Simulation summary

untwisted double-layer MoSe2 with staggered AbA BcB stacking order, at +2% biaxial strain, sites lettered from the bottom, anions in capitals by HSE06 on r²SCAN+rVV10 geometries (remark: not checked against measurements) → valence band maximum relative to the vacuum above (at Γ) -5.487 eV, share of the valence band maximum on layer 1 from the bottom 47 %, share of the valence band maximum on layer 2 from the bottom 53 %, conduction band minimum relative to the vacuum above (at K) -4.195 eV, share of the conduction band minimum on layer 1 from the bottom 100 %, share of the conduction band minimum on layer 2 from the bottom 0.00 %
a bilayer of H-WSTe (Te-W-S from the bottom) on WSe2 in AbA BaB stacking, sites lettered from the bottom, anions in capitals, strained to a common lattice by r²SCAN+rVV10 (remark: not checked against measurements) → valence band maximum relative to the vacuum above (at Γ) -5.946 eV, share of the valence band maximum on layer 1 from the bottom 2 %, share of the valence band maximum on layer 2 from the bottom 98 %, conduction band minimum relative to the vacuum above (at K) -5.157 eV, share of the conduction band minimum on layer 1 from the bottom 100 %, share of the conduction band minimum on layer 2 from the bottom 0.00 %
a 5-layer stack of WSe2 in AbA BcB CbC BcB AbA stacking, sites lettered from the bottom, anions in capitals by LDA (remark: not checked against measurements) → valence band maximum relative to the vacuum above -5.007 eV, conduction band minimum relative to the vacuum above -4.056 eV
a 3-layer stack of H-MoTe2 in AbA BcB AbA stacking, sites lettered from the bottom, anions in capitals by LDA (remark: not checked against measurements) → valence band maximum relative to the vacuum above -4.972 eV, conduction band minimum relative to the vacuum above -4.122 eV
bilayer of α-In2Se3 (fourfold side down) in AbBcA BcCaB stacking, sites lettered from the bottom, anions in capitals by HSE06 on r²SCAN+rVV10 geometries (remark: not checked against measurements; a layer's own planes slip at some shifts, so it may keep its form only by symmetry) → valence band maximum relative to the vacuum above (at 0.30 of the way from Γ to M) -6.958 eV, share of the valence band maximum on layer 1 from the bottom 0.00 %, share of the valence band maximum on layer 2 from the bottom 100 %, conduction band minimum relative to the vacuum above (at Γ) -6.749 eV, share of the conduction band minimum on layer 1 from the bottom 94 %, share of the conduction band minimum on layer 2 from the bottom 6 %
antiparallel bilayer of WSi2N4 on MoSi2N4 in AbBcBbA CbBaBbC stacking, sites lettered from the bottom, anions in capitals, strained to a common lattice by r²SCAN+rVV10 (remark: not checked against measurements) → valence band maximum relative to the vacuum above (at Γ) -5.228 eV, share of the valence band maximum on layer 1 from the bottom 3 %, share of the valence band maximum on layer 2 from the bottom 97 %, conduction band minimum relative to the vacuum above (at K) -3.569 eV, share of the conduction band minimum on layer 1 from the bottom 100 %, share of the conduction band minimum on layer 2 from the bottom 0.00 %
a 3-layer stack of BN in Ab Ca Ac stacking, sites lettered from the bottom, anions in capitals by optB86b-vdW (remark: not checked against measurements) → valence band maximum relative to the vacuum above -6.007 eV, conduction band minimum relative to the vacuum above -1.658 eV
R-type (parallel) bilayer InSe with the stacking sequence AbbA BccB, at +4% biaxial strain, sites lettered from the bottom, anions in capitals by r²SCAN+rVV10 (remark: not checked against measurements) → valence band maximum relative to the vacuum above (at 0.15 of the way from Γ to K) -5.744 eV, share of the valence band maximum on layer 1 from the bottom 53 %, share of the valence band maximum on layer 2 from the bottom 47 %, conduction band minimum relative to the vacuum above (at Γ) -4.909 eV, share of the conduction band minimum on layer 1 from the bottom 46 %, share of the conduction band minimum on layer 2 from the bottom 54 %
AbA CaC stacking configuration of the H-WSTe-on-MoSe2 bilayer (S-W-Te, S facing MoSe2), sites lettered from the bottom, anions in capitals, strained to a common lattice by optB86b-vdW (remark: not checked against measurements) → valence band maximum relative to the vacuum above -3.824 eV, conduction band minimum relative to the vacuum above -3.223 eV
an antiparallel bilayer of HfS2 on H-MoTe2 in AbA CbA stacking, sites lettered from the bottom, anions in capitals, strained to a common lattice by HSE06 on r²SCAN+rVV10 geometries (remark: not checked against measurements) → valence band maximum relative to the vacuum above (at K) -5.344 eV, share of the valence band maximum on layer 1 from the bottom 100 %, share of the valence band maximum on layer 2 from the bottom 0.00 %, conduction band minimum relative to the vacuum above (at M) -5.010 eV, share of the conduction band minimum on layer 1 from the bottom 1 %, share of the conduction band minimum on layer 2 from the bottom 99 %
antiparallel PtS2/GaS heterobilayer with AbbA CbA stacking (PtS2 on top), sites lettered from the bottom, anions in capitals, strained to a common lattice by r²SCAN+rVV10 (remark: not checked against measurements) → valence band maximum relative to the vacuum above (at 0.23 of the way from Γ to K) -6.305 eV, share of the valence band maximum on layer 1 from the bottom 48 %, share of the valence band maximum on layer 2 from the bottom 52 %, conduction band minimum relative to the vacuum above (at 0.46 of the way from Γ to M) -4.648 eV, share of the conduction band minimum on layer 1 from the bottom 3 %, share of the conduction band minimum on layer 2 from the bottom 97 %
5-layer stack of WS2 in AbA CaC AbA CaC AcA stacking, sites lettered from the bottom, anions in capitals by HSE06 on r²SCAN+rVV10 geometries (remark: not checked against measurements) → valence band maximum relative to the vacuum above (at Γ) -5.500 eV, share of the valence band maximum on layer 1 from the bottom 6 %, share of the valence band maximum on layer 2 from the bottom 27 %, share of the valence band maximum on layer 3 from the bottom 41 %, share of the valence band maximum on layer 4 from the bottom 22 %, share of the valence band maximum on layer 5 from the bottom 4 %
monolayer SnSe2 on a polar monolayer of α-In2Se3-type In2S3, 1×1 on 1×1 cells, the polar layer strained to fit, the polar layer's dipole away from SnSe2, which lies on its sixfold side by optB86b-vdW (remark: not checked against measurements) → valence band maximum relative to the vacuum above -6.118 eV, conduction band minimum relative to the vacuum above -5.790 eV
a CuInP2S6-type monolayer of CuInP2S6, at -2% biaxial strain, relaxed from a polar start, dipole pointing up by r²SCAN+rVV10 (remark: not checked against measurements) → valence band maximum relative to the vacuum above (at Γ) -5.861 eV, conduction band minimum relative to the vacuum above (at Γ) -3.636 eV
WSSe/WSe2 heterobilayer with AbA BcB stacking (top layer Se-W-S from the bottom up), sites lettered from the bottom, anions in capitals, strained to a common lattice by r²SCAN+rVV10 (remark: not checked against measurements) → valence band maximum relative to the vacuum above (at Γ) -5.841 eV, share of the valence band maximum on layer 1 from the bottom 18 %, share of the valence band maximum on layer 2 from the bottom 82 %, conduction band minimum relative to the vacuum above (at 0.55 of the way from Γ to K) -4.357 eV, share of the conduction band minimum on layer 1 from the bottom 73 %, share of the conduction band minimum on layer 2 from the bottom 27 %
2D GeSe (monolayer, SnS prototype), at -4% biaxial strain, relaxed from a polar start by HSE06 on r²SCAN+rVV10 geometries (remark: not checked against measurements) → valence band maximum relative to the vacuum above (at 0.80 of the way from Γ to X) -4.432 eV, conduction band minimum relative to the vacuum above (at 0.82 of the way from Γ to Y) -3.364 eV
trilayer WS2–MoS2–WS2 stacked AbA–BcB–CbC from the bottom up, sites lettered from the bottom, anions in capitals, strained to a common lattice by r²SCAN+rVV10 (remark: not checked against measurements) → valence band maximum relative to the vacuum above (at Γ) -5.509 eV, share of the valence band maximum on layer 1 from the bottom 22 %, share of the valence band maximum on layer 2 from the bottom 51 %, share of the valence band maximum on layer 3 from the bottom 27 %, conduction band minimum relative to the vacuum above (at K) -4.367 eV, share of the conduction band minimum on layer 1 from the bottom 0.00 %
antiparallel ZrSe2/GaSe heterobilayer with AbbA CbA stacking (ZrSe2 on top), sites lettered from the bottom, anions in capitals, strained to a common lattice by optB86b-vdW (remark: not checked against measurements) → valence band maximum relative to the vacuum above -5.743 eV, conduction band minimum relative to the vacuum above -5.329 eV
single-layer HfSe2 stacked on polar single-layer CuInP2Se6, √3×√3 on 1×1 cells, rotated by 30°, the polar layer strained to fit, the polar layer's dipole away from HfSe2, which lies on its side without the Cu by optB86b-vdW (remark: not checked against measurements) → valence band maximum relative to the vacuum above -5.636 eV, conduction band minimum relative to the vacuum above -5.152 eV
AbA-BcB-AbA-stacked 3-layer MoS2, sites lettered from the bottom, anions in capitals by rev-vdW-DF2 with spin-orbit coupling (remark: not checked against measurements) → valence band maximum relative to the vacuum above (at Γ) -5.545 eV, share of the valence band maximum on layer 1 from the bottom 20 %, share of the valence band maximum on layer 2 from the bottom 61 %, share of the valence band maximum on layer 3 from the bottom 20 %, conduction band minimum relative to the vacuum above (at 0.53 of the way from Γ to K) -4.505 eV, share of the conduction band minimum on layer 1 from the bottom 31 %
an antiparallel bilayer of SnS2 on HfS2 in AbC BaC stacking, sites lettered from the bottom, anions in capitals, strained to a common lattice by r²SCAN+rVV10 (remark: not checked against measurements) → valence band maximum relative to the vacuum above (at Γ) -6.785 eV, share of the valence band maximum on layer 1 from the bottom 99 %, share of the valence band maximum on layer 2 from the bottom 1 %, conduction band minimum relative to the vacuum above (at M) -5.255 eV, share of the conduction band minimum on layer 1 from the bottom 52 %, share of the conduction band minimum on layer 2 from the bottom 48 %
a parallel bilayer of PtSe2 on SnS2 in AbC BcA stacking, sites lettered from the bottom, anions in capitals, strained to a common lattice by HSE06 on r²SCAN+rVV10 geometries (remark: not checked against measurements) → valence band maximum relative to the vacuum above (at Γ) -6.058 eV, share of the valence band maximum on layer 1 from the bottom 0.00 %, share of the valence band maximum on layer 2 from the bottom 100 %, conduction band minimum relative to the vacuum above (at M) -4.982 eV, share of the conduction band minimum on layer 1 from the bottom 98 %, share of the conduction band minimum on layer 2 from the bottom 2 %
antiparallel ZrS2/GaSe heterobilayer with AbbA BaC stacking (ZrS2 on top), sites lettered from the bottom, anions in capitals, strained to a common lattice by LDA (remark: not checked against measurements) → valence band maximum relative to the vacuum above -6.036 eV, conduction band minimum relative to the vacuum above -5.498 eV
bilayer of α-In2Se3-type Ga2S3 (fourfold side down) in AbBcA BcCaB stacking, sites lettered from the bottom, anions in capitals by optB86b-vdW (remark: not checked against measurements) → valence band maximum relative to the vacuum above -6.926 eV, conduction band minimum relative to the vacuum above -6.552 eV